Task: estimate the r2SCAN+rVV10//rev-vdW-DF2 result for the surface reaction CH3C(CH2)(O)C(CH2)CH2(ads) + O(ads) → CH3C(CH2)(O)C(CH)CH2(ads) + OH(ads) on Ru(10-11) (remark: the same calculation in rev-vdW-DF2 missed its lab check).
Answer: barrier height from the separately adsorbed reactants 1.67 eV

Task: estimate the RPBE//rev-vdW-DF2 result for the Langmuir–Hinshelwood step cyclo[C(CC)CHCH(O)CHCHCH](a) + O(a) → cyclo[C(CC)CCH(O)CHCHCH](a) + OH(a) over Mo(111).
Answer: barrier height from the separately adsorbed reactants 1.27 eV